When Pb$_{2}$PtPuO$_{6}$ (C2/m, monoclinic) is calculated with DFT-r2SCAN, the electron effective mass in a direction tilted 3 degrees from the a axis is 5.6 m_e, the electron effective mass m$_{e}$* at 3° from the (001) normal is 13 m_e and the electron effective mass along b is 19 m_e. We ran DFT-r2SCAN on BaAu$_{2}$O$_{2}$ (I4$_{1}$/amd, tetragonal) and found that its ab-plane effective electron mass is 0.30 m_e and its effective mass of electrons along the crystallographic c axis is 0.65 m_e. When CsPtAtO$_{6}$ (P312, trigonal) is calculated with DFT-r2SCAN, the ab-plane effective electron mass is 6.9 m_e and the effective mass of electrons along the crystallographic c axis is 2.9 m_e. We ran r²SCAN+U on V5O12 (P1) and found that its electron effective mass at 12° from [110] is 2.8 m_e, its electron effective mass at 10° from [1−1−1] is 3.7 m_e and its electron effective mass at 3° from [1−11] is 12 m_e. We ran r²SCAN+U on ZnVP$_{2}$O$_{7}$ (P-1, triclinic) and found that its electron effective mass at 13° from the b axis is 0.49 m_e, its conduction-band effective mass 23° off the bc-plane normal is 0.57 m_e and its electron effective mass m$_{e}$* at 17° from the (001) normal is 0.68 m_e. When C$_{11}$H$_{17}$N$_{5}$O (P-1, triclinic) is calculated with r²SCAN+rVV10, the electron effective mass at 14° from [10−1] is 39 m_e. When Ba$_{2}$AcIrO$_{6}$ (C2/m, monoclinic) is calculated with DFT-r2SCAN, the electron effective mass along b is 2.9 m_e, the conduction-band effective mass at 5° from the c axis is 5.2 m_e and the conduction-band effective mass 5° off the bc-plane normal is 8.7 m_e. When BaGaAs (P3m1, trigonal) is calculated with r²SCAN+rVV10, the ab-plane effective electron mass is 0.27 m_e and the effective mass of electrons along the crystallographic c axis is 0.75 m_e.